Calculations on PbNiF6 (space group Fm-3m) with DFT (r2SCAN) yield a total magnetic moment per atom of 0.00 Bohr magnetons per atom.

Calculations on BiS2 (space group C2/m) with r2SCAN+rVV10 yield a total magnetic moment per atom of 0.00 Bohr magnetons per atom.

With DFT (r2SCAN), we obtain for ZrMoGa3 (space group P-1) a total magnetic moment per atom of 0.00 Bohr magnetons per atom.

With DFT (r2SCAN), we obtain for In2WO3 (space group P-1) a total magnetic moment per atom of 0.00 Bohr magnetons per atom.

With DFT (r2SCAN), we obtain for Cs2RuH8 (space group C2/c) a total magnetic moment per atom of 0.00 Bohr magnetons per atom.

With r2SCAN+rVV10, we obtain for YScTe3 (space group Fddd) a total magnetic moment per atom of 0.00 Bohr magnetons per atom.

Calculations on CuW2O6 (space group R32) with DFT (r2SCAN) yield a total magnetic moment per atom of 0.00 Bohr magnetons per atom.

With DFT (r2SCAN), we obtain for CoNi3Be4 (space group Im-3m) a total magnetic moment per atom of 0.00 Bohr magnetons per atom.

Calculations on GeSeS3 (space group C2) with r2SCAN+rVV10 yield a total magnetic moment per atom of 0.00 Bohr magnetons per atom.

Calculations on NiAlGe2 (space group Pnma) with DFT (r2SCAN) yield a total magnetic moment per atom of 0.00 Bohr magnetons per atom.

Calculations on In5AlO4 (space group P4/nmm) with DFT (r2SCAN) yield a total magnetic moment per atom of 0.00 Bohr magnetons per atom.

Calculations on SrLa2MnAl2O9 (space group P4/nmm) with hybrid DFT (HSE06) yield a total magnetic moment per atom of 0.00 Bohr magnetons per atom.

Calculations on YCo10Al2 (space group Immm) with DFT (r2SCAN) yield a total magnetic moment per atom of 1.27 Bohr magnetons per atom.

With DFT (r2SCAN), we obtain for ZnAl3O5 (space group P21/m) a total magnetic moment per atom of 0.00 Bohr magnetons per atom.

With r2SCAN+U, we obtain for Cu3NiO5 (space group C2/m) (remark: the magnetic order is undecided) a total magnetic moment per atom of 0.00 Bohr magnetons per atom.

With r2SCAN+U, we obtain for BaTi2O4 (space group P21/m) a total magnetic moment per atom of 0.00 Bohr magnetons per atom.